At the r2SCAN+rVV10//rev-vdW-DF2 level, adsorbed HCO on Rh(100) (remark: the same calculation in rev-vdW-DF2 missed its lab check) shows a formation energy (against CH4(g), H2O(g) and H2(g)) of 0.76 eV. At the r2SCAN on r2SCAN+rVV10 geometries level, an F atom (in CF; bonded to C) of reacted CF2 (split into CF (on Al and O) and F (on Al)) on clean surface of Al$_{2}$O$_{3}$ in the amorphous phase (areal coverage of 0.90 per square nanometer) (remark: one small patch, and a learned potential made the glass; other products may be lower) shows a Bader charge of F (ground state) of -0.65 e, a Bader charge of F (with the core hole, counting its charge) of 0.07 e and an adsorbate's gain of Bader electrons with the core hole (which overstates the charge transfer) of 0.30. At the PBEsol ΔSCF on r2SCAN+rVV10 geometries level, a surface C atom (bonded to 3 H, and to N of the adsorbate; 0.5 Å above the adsorbate-free surface's top heavy atom) beside reacted aniline (split into C7H9N (with CH3 from the slab, with no bond to the surface) and H (on O)) on α-cristobalite SiO$_{2}$(101) slab carrying 4.9 OCH$_{3}$ per nm² of surface (areal coverage of 0.61 per square nanometer) (remark: its lab check passed, but had no case like this; other products may be lower) shows a core-level C 1s binding energy (from the vacuum level of the adsorbate-free surface, calibrated to one measured line) of 290.38 eV. According to ωB97M-V/SMD//B3LYP-D4 with no outer waters, the uncharged aqueous species [CrO$_{2}$(C$_{4}$H$_{5}$O$_{6}$)(OH)] (tetrahedral, singlet, ligand bound by 1 alcohol O, protonated at alcohol O and carboxyl O ×2; ligand, in any protonation state: L-tartrate) has a Wiberg bond order from Cr to the ligand's alcohol O of 0.81, a Wiberg bond order from Cr to oxo of 1.80 and a Wiberg bond order from Cr to hydroxide of 0.86. At the binary-encounter-Bethe (BEB) theory on G0W0 levels//ωB97X-D3(BJ) level, gaseous SiH2FI (name: fluoroiodosilane) (remark: not checked against measurements) shows a total electron-impact ionization cross section at 100 eV of 9.26 Å², a total electron-impact ionization cross section at 200 eV of 7.15 Å², a total electron-impact ionization cross section at 500 eV of 4.12 Å² and a total electron-impact ionization cross section at 1000 eV of 2.48 Å². According to r²SCAN, C on O's site next to a vacancy of O in HfO2 (space group Pca21) (charge -2, at a 4-fold site of O, C1 symmetry, local vibrational mode: the only one) (remark: may lie within the host's longitudinal optical band) has a share of the mode's kinetic energy (on the defect's C) of 0.79. At the HSE06+D3(BJ) level, a missing W atom near the interface between an h-BN overlayer and monolayer WSe$_{2}$ (3.2 Å from interface 2 on the monolayer WSe$_{2}$ side, 6-fold Se-coordinated site) (remark: one site in one model) shows a net spin moment (charge state +1) of 3 μB, a shortest distance across the vacancy, Se-Se (charge state +1) of 3.11 Å and a largest Hirshfeld spin of one atom, on Se (charge state +1) of 0.35 μB. At the LAK on r2SCAN geometries level, a Zn atom (neighbours O at 1.93, 1.93, 2.07, 2.09 and 2.26 Å; nearest metal Ga at 2.93 Å; 2.7 Å from the defect) at interstitial H (charge +1; as a hydroxyl; nearest metals In at 2.6 Å, Zn at 2.7 Å, In at 2.8 Å, Zn at 2.9 Å and In at 3.0 Å) in amorphous multicomponent oxide with In, Ga and Zn cations in a mole ratio of 1:2:1 (remark: such values missed their lab check; a learned potential made the glass) shows a quadrupole coupling C_Q of ⁶⁷Zn of -23.7 MHz and a field-gradient asymmetry η of 0.82. According to PBEsol on HSE06 geometries, a Tc-for-Ti substitution (Tc$_{\mathrm{Ti}}$) in rutile titanium dioxide (space group P4$_{2}$/mnm, No. 136) (charge -1, spin 1, about D2h symmetry, nucleus: Ti with 6 O at 1.86 to 2.05 Å, 2.84 Å from the atom with the most spin, mean of 2 alike) (remark: hardly checked against measurements for such a metal; much of the isotropic part may be the PAW potential's error; the orbital term is left out, and may be large) has an isotropic ⁴⁷Ti hyperfine coupling a of -0.79 MHz. According to rev-vdW-DF2, the reaction HCOOH* → COOH* + H* on Ir(111) precovered with 7.8 CO per nm² (1.03 nm² cell) (remark: the layer rearranges into a higher form than its reference, and a lower one may exist; the saddle is mainly another motion than the bond's breaking) has a C-H distance in the transition state (breaking bond) of 1.17 Å, a magnitude of the transition state's imaginary frequency (rigid slab) of 101 cm-1, a net Bader charge on the adsorbate in the transition state of -0.31 e and a zero-point correction to the forward barrier of -0.08 eV. According to LAK on r2SCAN geometries, an In atom (neighbours O at 2.09, 2.10, 2.10, 2.14 and 2.17 Å; nearest metal Zn at 3.02 Å; 4.47 Å from the defect) at an O vacancy holding one H (charge 0; as H on metal; the missing O was bonded to 1 In, 1 Ga and 1 Zn; nearest metals Ga at 1.7 Å, Zn at 1.9 Å, In at 2.5 Å, In at 3.7 Å and In at 3.9 Å) in amorphous multicomponent oxide with In, Ga and Zn cations in a mole ratio of 2:1:1 (remark: a learned potential made the glass; it may ionize in a larger cell; this form is never the stable one in HSE06) has a net s spin on the atom (in its PAW sphere) of 0.002 electrons, a net p spin on the atom (in its PAW sphere) of 0.001 electrons and a net d spin on the atom (in its PAW sphere) of 0.001 electrons. According to B3LYP-D4/C-PCM, the first reaction intermediate formed when HF breaks the Si-O bond of Si(OH)$_{2}$F-OSi(OH)$_{3}$ (a model cluster for SiO$_{2}$) in water (4 further explicit waters, etchant at 1 mol/L, associative path; at this point: adduct) has a Si-O distance (bond to the leaving group) of 1.654 Å. According to rev-vdW-DF2//r2SCAN+rVV10, Ge(111) terminated with 1 ML H (one per top Ge atom) and loaded with 3.2 HCl/nm² (1.25 nm² supercell) (remark: a rebuilt layer, which a real surface needn't reach; r2SCAN+rVV10 missed its lab check on level shifts) has a shift of the vacuum level from the unmodified surface (against the potential deep in the slab) of 0.49 eV. At the r²SCAN level, the 12 O atoms (those within 4 Å of the defect) at an O vacancy (charge 0; the missing O was bonded to 2 Ga and 1 Zn; nearest metals Ga at 1.5 Å, Ga at 1.5 Å, Zn at 2.3 Å, Ga at 2.9 Å and Ga at 3.3 Å) in amorphous GaZnO_x (Ga/Zn = 2/1) (remark: not checked against measurements; a learned potential made the glass) shows a mean initial-state O 1s binding-energy shift (relative to the same atoms without the defect) of 0.02 eV. At the transition-state theory with Eckart tunneling on PBE0-D3(BJ)//ωB97X-D3(BJ) level, the gas-phase conversion of TaF$_{5}$ to Ta(PH$_{2}$)F$_{4}$ via protonolysis by PH$_{3}$ with release of HF (remark: the same calculation in ωB97M-V missed its lab check on rates) shows a log10 of the rate constant in cm³ molecule⁻¹ s⁻¹ (100 °C, high-pressure limit) of -28.6, a log10 of the rate constant in cm³ molecule⁻¹ s⁻¹ (200 °C, high-pressure limit) of -25.3, a log10 of the rate constant in cm³ molecule⁻¹ s⁻¹ (300 °C, high-pressure limit) of -23.1 and a log10 of the rate constant in cm³ molecule⁻¹ s⁻¹ (400 °C, high-pressure limit) of -21.6. According to r2SCAN+rVV10, an AbA–BcB–CaC–BcB–CaC–AbA-stacked 6-layer WSe$_{2}$ slab (bottom-up stacking notation, uppercase anions) (remark: not checked against measurements) has a theoretical band gap of 1.22 eV. According to PBEsol ΔSCF on r2SCAN geometries, Tc at the Ga position in wurtzite GaN (space group P63mc) (charge 0, atom: Ga with 4 N at 1.95 to 1.98 Å, 5.0 Å from the defect) (remark: such values missed their lab check, which had only other elements) has a core-level Ga 2p binding-energy shift (relative to the perfect crystal) of 0.08 eV. According to ωB97X-D3(BJ), the transition state of the gas-phase oxidative addition NbHCp2 + H2O → NbH2Cp2(OH) (singlet path) has a magnitude of the imaginary frequency of 1312 cm-1 and a total Hirshfeld charge on the first reactant's atoms of 0.19 e. According to RPBE, a near-interface Hf-O bond (regular, non-defective) in the HfO$_{2}$/Si(001) stack (1.7 Å into the amorphous HfO2 from interface 1, the upper (001) face of Si against HfO2, total charge 0, reaction: Hf-O + NH3 → Hf-NH2 + H-O) (remark: one path at one site in one model; the bonds that change differ from those named; not checked against measurements) has an energy of the initial state relative to the neutral site alone and NH3 in the gas of 1.83 eV, an energy of the transition state relative to the neutral site alone and NH3 in the gas of 3.44 eV and an energy of the final state relative to the neutral site alone and NH3 in the gas of 2.96 eV. According to LC-ωPBE, a Si dangling bond back-bonded to three C atoms near the SiO$_{2}$/4H-SiC(11$\bar{2}$0) interface (0.8 Å into the 4H-SiC from interface 2, total charge 0, reaction: Si• + H2 → Si-H + H) (remark: one path at one site in one model; the same calculation in HSE06 missed its lab check) has a reaction energy from separated reactants to separated products of 0.75 eV. According to HSE06, the H-decorated V_O near the interface between the (100) face of orthorhombic Hf$_{0.5}$Zr$_{0.5}$O$_{2}$ and amorphous SiO$_{2}$ (depth in a-SiO$_{2}$ = 5.7 Å, relative to interface 1) (remark: one site in one model; a metastable level; the passivant doesn't stay bonded at the defect; its depth differs with its charge; this method missed its lab check) has a transition level above valence band of orthorhombic Hf0.5Zr0.5O2 (+2/+1) of 1.03 eV. At the r2SCAN+rVV10//rev-vdW-DF2 level, the reaction Co(EtCp)2* → Co(cyclo[C(CHCH3)CHCHCHCH])(EtCp)* + H* on Si-terminated CoSi2(111) precovered with 8.1 H per nm² (supercell area of 1.49 nm²) (remark: the same calculation in rev-vdW-DF2 missed its lab check on clean surfaces' barriers; the layer has a lower arrangement that the search missed; any barrier to entering the layer is left out) shows an energy of the transition state relative to the gas-phase reactant of -0.14 eV. At the PBEsol ΔSCF on r2SCAN+rVV10 geometries level, an O atom (in HO2; bonded to H and O; accepting an H bond from O, donating an H bond to N) of the adsorbed product of the step NH2* + H2O2 → OOH* + NH3 on amorphous Si2N2O with 1.7 NH2, 3.4 OH and 3.4 NH per nm² (coverage 0.85 per nm²) (remark: its lab check passed, but had no case like this; one small patch, and a learned potential made the glass; the surface is metastable, as it has a lower form; the product may have lower forms; less sure, as electrons probably drifted into a level that the hole pulls down) shows a core-level O 1s binding energy (from the vacuum level of the adsorbate-free surface, calibrated to one measured line) of 538.58 eV and a core-level O 1s binding-energy shift (relative to the substrate's own line) of 2.24 eV. According to TASK on r2SCAN geometries, heavily doped ZnSe (F-43m) with 3.12% substitution of Zn by Li ([Li] = 6.9×10²⁰ cm⁻³) (periodic charge-neutral doping, pristine r2SCAN lattice constants, SOC not included) (remark: not checked against measurements) has a number of free holes per dopant of 1. According to HSE06, Mn on Ga's site in β-Ga2O3 (space group C2/m) (charge -1, spin 5/2, on the Ga site with 6 O at a mean 2.00 Å, about Cs symmetry, nucleus: Ga with 6 O at 1.89 to 2.10 Å, 3.05 Å from the atom with the most spin, mean of 2 alike) (remark: the isotropic part lacks core polarization) has an isotropic ⁶⁹Ga hyperfine coupling a of 6.37 MHz and an axial ⁶⁹Ga hyperfine coupling b (A∥ = a + 2b) of 0.60 MHz. At the PBEsol ΔSCF on r2SCAN+rVV10 geometries level, a C atom (bonded to 3 H and O; one of 3 alike) of intact adsorbed Si(nPr)(OMe)3 on bare TiN(100) (coverage 0.56 per nm²) (remark: its lab check passed, but had no case like this; the hole is probably overscreened in this small cell) shows a core-level C 1s binding energy (from the Fermi level, calibrated to one measured line) of 287.34 eV. At the r²SCAN level, the recoil ejection of MoCl from the surface of clean Mo(110) + 1.2 Cl/nm² (kick along the outward normal to the group MoCl as a whole with ligands that it shared with its neighbours, which has 10 Mo-Mo and 2 Cl-Mo bonds to the surface and whose Mo lies 1.92 Å below the highest atom, 0.84 nm² cell at 0 K) shows a mean length of its Mo-Mo bonds to the surface (before the kick) of 2.88 Å, a mean length of its Cl-Mo bonds to the surface (before the kick) of 2.59 Å, a Mo-Cl bond length within the group (before the kick) of 2.50 Å, a total Bader charge of the group (before the kick) of -0.48 e, a Bader charge of the kicked Mo (before the kick) of 0.13 e and a mean Bader charge of the Mo bonded to it (before the kick) of 0.02 e. According to HSE06, the vacancy–Al complex (V$_{\mathrm{O}}$–Al$_{\mathrm{Y}}$) in cubic yttrium oxide (space group Ia$\bar{3}$, No. 206) (charge -1, spin 1/2, on the Y site with 6 O at a mean 2.28 Å, about C1 symmetry, nucleus: O with 4 Y at 2.24 to 2.34 Å, 6.18 Å from the atom with the most spin) has a net p spin on the atom (in its PAW sphere) of 0.005 electrons. According to r2SCAN+rVV10, Mg_2/β-Si$_{3}$N$_{4}$(0001) (bare surface) (before reaction with the surface) (remark: this method missed its lab check; the surface is metastable, as it has a lower form) has an energy of the heaped or upright form less the flat-lying form of 3.46 eV. At the LAK on r2SCAN geometries level, a Zn atom (bonded to 4 O at 1.91 to 2.10 Å) in amorphous In-Zn oxide (In:Zn = 1:3) (defect-free, quenched sample 7) (remark: such values missed their lab check; a learned potential made the glass) shows a quadrupole coupling C_Q of ⁶⁷Zn of -23.0 MHz. According to optB86b-vdW on r2SCAN geometries, vacancy-mediated migration of W in Ru$_{2}$Al$_{3}$ (space group I4/mmm, No. 139) (substitutional on the Ru site, paired with V_Ru) (remark: the same calculation in r2SCAN missed its lab check; an upper bound) has an activation energy of diffusion at a fixed vacancy concentration of 2.88 eV. At the DD-r2SCAN level, Te on P's site next to interstitial H in zinc-blende GaP (space group F-43m) (in its lowest form at each charge) (remark: not checked against measurements) shows a relaxation volume (charge 0) of 18.0 Å³, a slope of the formation energy with tensile biaxial strain in the (001) plane (charge 0) of -117 meV/% and a slope of the formation energy with tensile strain under uniaxial stress along [110] (charge 0) of -57 meV/%.